Computed values

crystal; case; functional; net magnetic moment μ [μB per atom]
CrSnTe3; two-dimensional crystal; PBE+U; 0.60